Calculated properties

Cu3Au-type PtNi3, copper substitutional on nickel, 1 in 24
functional: HISS
remark: doubtful: the cells may be in different spin or electronic states, so their differences needn't come from the stated change
density of states within about 0.4 eV of the Fermi level: 0.280 states/eV per atom
spin polarisation near the Fermi level: -23.03 %
net spin moment of the cell: 22.32 μB
largest spin moment on one atom: 0.997 μB

Co3Cu2Al2 (R3m)
functional: r²SCAN
density of states within about 0.4 eV of the Fermi level: 0.606 states/eV per atom
spin polarisation near the Fermi level: -48.42 %
largest spin moment on one atom: 1.962 μB

As1 B3 N2 (P3m1), germanium substitutional on arsenic (site 2 of 2), 1 in 8
functional: GAM
density of states within about 0.4 eV of the Fermi level: 0.078 states/eV per atom

Pt1 Sc6 Sn2 (P31m), antimony substitutional on tin, 1 in 12
functional: r²SCAN
density of states within about 0.4 eV of the Fermi level: 1.130 states/eV per atom

TiRh3 (Pm-3m)
functional: HSEsol
density of states within about 0.4 eV of the Fermi level: 0.577 states/eV per atom

Al5 Ba5 P1 (P-6m2), neutral missing phosphorus atom, 44-atom cell
functional: GGA-PBEsol
density of states within about 0.4 eV of the Fermi level: 0.489 states/eV per atom

Ca1 O4 Ti2 (Cmcm), sodium substitutional on titanium, 1 in 12
functional: GGA-PBEsol
density of states within about 0.4 eV of the Fermi level: 0.383 states/eV per atom

Cu3 Ge2 Sr1 (P6_3/mmc)
functional: GGA-PBEsol
density of states within about 0.4 eV of the Fermi level: 0.384 states/eV per atom

2H-NbS2 (P63/mmc), Li substituting for Nb, 1 in 8
functional: rev-vdW-DF2
density of states within about 0.4 eV of the Fermi level: 0.624 states/eV per atom

S10 Ta2 W3 (P1), bromine substitutional on sulfur (site 10 of 10), 1 in 20
functional: HISS
density of states within about 0.4 eV of the Fermi level: 0.204 states/eV per atom

Bi1 Mg3 Rh3 (R-3m), arsenic substitutional on bismuth, 1 in 4
functional: r2SCAN+rVV10
density of states within about 0.4 eV of the Fermi level: 0.412 states/eV per atom

YNiIn (P31m)
functional: HSE
density of states within about 0.4 eV of the Fermi level: 0.525 states/eV per atom

Ti4Ni4Ge3Si (Pm), Au substituting for Ni (site 1 of 4), 1 in 8
functional: r²SCAN
density of states within about 0.4 eV of the Fermi level: 0.543 states/eV per atom

Al5 La1 Rh1 (P4/mmm), neutral lanthanum-on-rhodium antisite defect, 28-atom cell
functional: r2SCAN+SOC
remark: doubtful: a label or description may not fit the structure that was computed
density of states within about 0.4 eV of the Fermi level: 0.425 states/eV per atom

Rh3 Sn1 (Pm-3m), zinc substitutional on tin, 25% Zn
functional: r2SCAN+SOC
density of states within about 0.4 eV of the Fermi level: 1.032 states/eV per atom

β-Ti3Au, tungsten substitutional on gold, 1 in 8
functional: HSE
density of states within about 0.4 eV of the Fermi level: 0.748 states/eV per atom